DFT results

1. SiH3SiH2 adsorbed on Ru(0001) with an Si precoverage of 11.8 nm⁻², periodic surface cell of 1.02 square nanometres: RPBE//rev-vdW-DF2 (remark: the same calculation in rev-vdW-DF2 missed its lab check on clean surfaces; the surface itself rearranges; the layer rearranges into a lower form than its reference; an adsorbate has partly split; an adsorbed state may be short-lived) adsorption energy relative to that on the clean surface (positive = destabilized) 2.92 eV
2. surface reaction RhCl(PF3)2(ads) + AlH2(ads) → Rh(PF3)2(ads) + AlH2Cl(ads) on Rh(111): r2SCAN+rVV10//rev-vdW-DF2 (remark: this method puts whole depositions too far uphill; a bond is so stretched that an adsorbate may be little more than its pieces; the slab's lower magnetic state isn't used) reaction energy with each species adsorbed separately -0.63 eV
3. oxygen-deficient Al-doped rutile TiO2 (2 Ti-site Al and 1 O vacancy in 12 f.u.), most stable of the configurations tested, unstressed: DFT (PBEsol) (remark: not checked against measurements) energy relative to 0.833 rutile TiO2 + 0.083 corundum Al2O3 138.1 meV per formula unit
4. substitutional F on the O site in amorphous In-Ga-O (In:Ga = 3:1): r2SCAN meta-GGA (remark: a learned potential made the glass; not checked against measurements; the sites that gave a value needn't be typical) O vacancy filling energy standard deviation across sites (½F2 as the source, initial charge 0, final charge +1, Fermi energy at the CBM) 0.37 eV
5. OH-terminated α-cristobalite SiO2(101) with 4.9 single Si-OH groups per nm², band of the O-H stretch of weakly hydrogen-bonded OH bonded to Si (2 modes per cell) at the reacting site before the step O-H* + SiMe3Cl → O-SiMe2Cl* + CH4, slab model with a cell area of 1.6 nm²: DFT (PBEsol) (remark: not checked against measurements; rough, from few k-points) absolute IR intensity A per cell (E ∥ surface, both directions summed) 1100 km/mol
6. amorphous TiO2 with 4.1 OH/nm², reaction O-H* + Hf(NMe2)4 → O-Hf(NMe2)3* + HNMe2 (Hf(NMe2)4 = tetrakis(dimethylamido)hafnium) at a full inhibitor layer of aniline (bound by aniline + OH* → C6H6N* + H2O; 2.7 per nm²), 1.46 nm² periodic slab model: optB88-vdW//r2SCAN+rVV10 (remark: not checked against measurements; a surface atom is drawn up, over an unknown barrier; one patch of a glass that a learned potential made) reaction energy with the products still adsorbed, referenced to the separated reactants -2.39 eV, overall reaction energy, separated reactants to separated products -0.82 eV
7. B2Nb [P6/mmm], Cu dopant on a B site: r2SCAN meta-GGA Bader charge on Cu -0.70 e, Cu magnetic moment 0.0 μ_B, relaxation volume ΔV_rel 7.6 Å^3, minimum Cu-B distance 1.93 angstrom
8. bixbyite O3Sc2, C interstitial defect: G₀W₀@r2SCAN + r2SCAN relaxation energies (remark: a lower state may be missing; the host's gap may be too narrow; not converged with the cell's size; not checked against measurements) (+2/+1) thermodynamic transition level above the valence band edge 3.43 eV, (+1/0) thermodynamic transition level above the valence band edge 3.98 eV
9. Si(110) with H termination away from the reaction site, reaction Cl* + H* → HCl(g) (recombinative desorption) at two bonded surface atoms (Ge-Cl and Ge-H), 1.25 nm² simulation cell: HSE06-D3(BJ)//r2SCAN+rVV10 (remark: r2SCAN+rVV10 missed its lab check on barriers) activation energy E_a 2.07 eV, ΔE‡_rev (adsorbed products) 0.20 eV, E_a,overall incl. desorption (largest energy increase from any state to a later one) 2.19 eV
10. hydroxylated β-Ga2O3(010), with 5.8 terminal OH and 5.8 bridging OH per nm², Si atom (in C3H9Si; bonded to 3 C, and to O of the surface) of the adsorbed product of the step O-H* + SiMe3(NMe2) → O-SiMe3* + HNMe2, coverage 0.73 per nm²: PBEsol ΔSCF on r2SCAN+rVV10 geometries (remark: not checked against measurements; the product may have lower forms) Si 2p3/2 core-level shift (CLS) referenced to Si with one N and 3 C neighbors in the free SiMe3(NMe2) molecule -0.49 eV
11. amorphous InGaZnO4 of low density (5.53 g/cm³), In atom (bonded to 6 O; 3.10 Å from the defect) at interstitial H (charge -1; as a hydroxyl; nearest metals In at 2.5 Å, Ga at 2.6 Å, In at 2.8 Å, In at 2.8 Å and Zn at 2.9 Å): LAK on r2SCAN geometries (remark: such values missed their lab check, which had only other elements; a learned potential made the glass; it may ionize in a larger cell; metals trap two of the electrons, and in HSE06 such forms are almost never as stable as charge +1) ¹¹⁵In NQCC (C_Q) -98 MHz
12. α-N4Si3, Mn dopant on a Si site, 6c site, 4-fold coordinated by nitrogen, average site–N distance 1.74 Å: HSE06 hybrid DFT r_min(Mn–N), charge state q = -2 1.95 angstrom, distance of the Mn atom from the lattice site, charge -2 0.11 angstrom
13. NO adlayer on the Ni-terminated δ-Ni2Si(100) surface (lattice parameters b < a < c), periodic surface cell of 1.05 square nanometres: rev-vdW-DF2 (remark: not checked against measurements; the surface itself rearranges; at best metastable in rev-vdW-DF2) average adsorption energy per adsorbate at a coverage of 15.3 nm⁻² (negative if bound) -1.28 eV
14. single Au atom adsorbed on the S side of free-standing 2H Janus MoSSe monolayer: rev-vdW-DF2 preferred charge state when the Fermi level lies at the middle of the band gap 0.00 e
15. Mg-doped wurtzite ZnO with Mg on 58.3% of cation sites, cell relaxed to zero stress, single Mg28Zn20O48 SQS, all units switched together via the layered hexagonal phase: r2SCAN+rVV10 (remark: this method missed its lab check; real films switch at far lower fields) intrinsic coercive field from the maximum slope of the switching path, forward 8.5 MV/cm, intrinsic coercive field from the maximum slope of the switching path, backward 8.5 MV/cm
16. HfO2 in the monoclinic P21/c phase with cation-site fractions of 12.5% Al and 6.25% Ti and a compensating O-site vacancy fraction of 3.12%, fully relaxed Hf26Al4Ti2O62 supercell, one special quasi-random structure: DFT-LDA (remark: not checked against measurements) shortest lattice parameter of the pseudocubic cell 5.010 angstrom, intermediate edge length of the pseudocubic cell 5.049 angstrom, longest edge of the pseudocubic cell 5.198 angstrom
17. the reaction CHCC* → CCC* + H* on Si-terminated NbSi2(10-12): rev-vdW-DF2 (remark: this method missed its lab check; the surface itself rearranges) activation barrier relative to the adsorbed reactant 1.14 eV
18. gaseous ZrCp, name: (cyclopentadienyl)zirconium: ωB97X-D3(BJ) (remark: a ground state's spin is unsure) ZPE correction 2.270 eV
19. amorphous oxide of Ga and Zn in the atomic ratio 1:2, O atom (of a hydroxyl; neighbours Zn at 2.00 Å (which has 4 O), Zn at 2.06 Å (4 O), Zn at 2.08 Å (4 O); H at 0.970 Å; 0.97 Å from the defect) at interstitial H (charge -1; as a hydroxyl; nearest metals Zn at 2.4 Å, Ga at 2.5 Å, Zn at 2.5 Å, Zn at 2.5 Å and Ga at 3.0 Å): LAK ΔSCF on r2SCAN geometries (remark: a learned potential made the glass; metals trap two of the electrons, and in HSE06 such forms are almost never as stable as charge +1; without the cell's charged background, about 0.2 eV higher per unit of positive charge) E_B(O 1s) − ⟨E_B(O 1s, defect-free film)⟩ 1.68 eV
20. 5-layer stack of BN in Ab Ba Ac Cb Bc stacking, anion positions in capital letters, lowest atomic plane first: DFT-LDA (remark: not checked against measurements) perpendicular separation of neighbouring atomic planes across the gap between layers 1 and 2 from the bottom 3.247 angstrom, perpendicular separation of neighbouring atomic planes across the gap between layers 2 and 3 from the bottom 3.229 angstrom, perpendicular separation of neighbouring atomic planes across the gap between layers 3 and 4 from the bottom 3.234 angstrom, perpendicular separation of neighbouring atomic planes across the gap between layers 4 and 5 from the bottom 3.253 angstrom
21. system of one C atom and an unsupported 1H-WS2 monolayer with one vacant S site in its upper face: RPBE-D3(0) on r2SCAN+rVV10 geometries (remark: r2SCAN+rVV10 missed the one such barrier measured; bonds of the sheet break open; only between two bound sites, not for getting free; partly strain, at r2SCAN+rVV10's lattice constant) barrier to pass through the sheet from where it lands (from above) 4.99 eV, barrier to pass through the sheet from where it lands (from below) 0.98 eV
22. diamond cubic Si, vacancy–O complex (V(Si)–O(i)), ground-state structure at each charge state q: r2SCAN meta-GGA min eig(P_ij), elastic dipole tensor, q = +1, E_F − E_VBM = 0 (positive for expansion) -11.2 eV, middle of the three eigenvalues of the elastic dipole P, charge state q = +1, Fermi level pinned at the VBM, P > 0 for expansion -0.8 eV, P_max(q = +1, E_F = E_VBM), largest eigenvalue of the elastic dipole tensor (positive = expansion) 3.2 eV
23. cubic Y2O3 [Ia-3], vacancy of O next to a vacancy of O, charge -1, spin 1/2, about C2 symmetry, nucleus: O with 4 Y at 2.22 to 2.32 Å, 4.58 Å from the atom with the most spin, mean of 2 alike: HSE06 hybrid DFT PAW-sphere p spin population of the atom 0.004 electrons
24. reaction CH3C(O)CHCCH2* + O* → CH3C(O)CHCCH* + OH* on the Mo(321) surface: optB88-vdW//rev-vdW-DF2 (remark: not checked against measurements) reaction energy with each species adsorbed separately -0.15 eV
25. [WOF3(OH)(H2O)](aq) + HF(aq) = [WOF4(H2O)](aq) + H2O: r2SCAN-D4/SMD//B3LYP-D4 with 12 explicit outer waters (remark: not checked against measurements, and ωB97M-V/SMD's mean absolute error on binding constants is 1.8 log units) log K_eq at 25 °C -6.7
26. amorphous Al2O3 bearing 7.2 fluorine atoms per square nanometer, surface Al atom (bonded to F and 4 O, and to F of the adsorbate; 1.6 Å below the adsorbate-free surface's top heavy atom) beside intact adsorbed ClF3, 0.90 nm⁻² coverage: HSE06 ΔSCF on r2SCAN+rVV10 geometries (remark: its lab check passed, but had no case like this; one small patch, and a learned potential made the glass; the surface is metastable, as it has a lower form; partly dissociated, with a bond stretched by over 18%; a bond of the surface opens) Al 2p3/2 relative binding energy (substrate line set to zero) 0.59 eV
27. gas-phase dissociative ionization e⁻ + GeMeBr → GeBr⁺ + CH3 + 2 e⁻: B2GP-PLYP-D3(BJ)//ωB97X-D3(BJ) (remark: not checked against measurements) 0 K thermochemical limit for the reaction 9.89 eV
28. adsorbate-free (111) surface of CoSi2 with Si/Co/Si as its top three atomic layers, surface Si atom (bonded to H, 3 Co and 2 Si; level with the adsorbate-free surface's top heavy atom) beside reacted SiH4 (split into SiH3 (on Co) and H (on Co and Si)), 0.91 nm⁻² coverage: RPBE ΔSCF on r2SCAN+rVV10 geometries (remark: its lab check passed, but had no case like this; other products may be lower) Si 2p3/2 core-level binding energy relative to E_F (calibrated against one experimental peak) 99.18 eV, Si 2p3/2 relative binding energy (substrate line set to zero) -0.32 eV
29. the gas-phase ion-pair formation e⁻ + SeMe(CF3) → Se(CF3)⁻ + CH3⁺ + e⁻: B2GP-PLYP-D3(BJ)//ωB97X-D3(BJ) (remark: not checked against measurements) 0 K thermochemical limit for the reaction 9.62 eV
30. AlCu (100) [C2/m], outer planes as cut: AlCu/Cu/Al/Al at depths of 0.0/1.1/1.2/1.5 Å, axes: 12.1 × 4.1 × 6.9 Å: rev-vdW-DF2 (remark: not checked against measurements) E_vac − E_F 4.49 eV
31. rutile MgF2 [P42/mnm], interstitial C: r2SCAN with HSE06 band edges (remark: a lower state may be missing; the guest may have taken a host atom's site; an unsure finite-size correction; the host's gap may be too narrow) (−1/−3) thermodynamic transition level above the valence band edge 8.95 eV, (−1/−3) thermodynamic transition level below the conduction band edge 0.52 eV
32. P21/c HfO2 co-doped with 6.25% Ta on the cation sublattice and 3.12% N on the anion sublattice, fully relaxed Hf30Ta2O62N2 supercell, one special quasi-random structure: r2SCAN+rVV10 Bader charge of Ta (average) 2.95 e, Bader charge of Hf (average) 2.72 e, Bader charge of O (average) -1.35 e, Bader charge of N (average) -1.68 e